Simulation summary

1. Cs4Au2HBr (P2/m): r2SCAN+rVV10 nearest neighbours (Cs–H) 3.34 Å, nearest neighbours (Cs–Au) 3.50 Å, nearest neighbours (Cs–Br) 3.52 Å
2. Mg₈Rh₂Zn (C2/m, No. 12): r²SCAN field gradient Vzz (Rh) 1.25 ×10²¹ V/m², field gradient's asymmetry (Rh) 0.98, field gradient Vzz (Zn) 3.81 ×10²¹ V/m², field gradient's asymmetry (Zn) 0.95, quadrupole coupling size (Zn) 11.2 MHz, highest NQR line (Zn) 3.00 MHz
3. Y₂V₂Co₁₅ (R-3m, No. 166): r²SCAN electrons per atom (filled shells, Y 4d) 2.4, band centre from the Fermi level (filled shells, Y 4d) -2.71 eV, electrons per atom (filled shells, V 3d) 4.0, band centre from the Fermi level (filled shells, V 3d) -2.04 eV, electrons per atom (filled shells, Co 3d) 7.8, band centre from the Fermi level (filled shells, Co 3d) -2.80 eV
4. V₂MnPd₆ (C2/m, No. 12): r²SCAN resistivity times mean free path along worst axis 18.3 ×10⁻¹⁶ Ω m², spin polarisation of current 22 %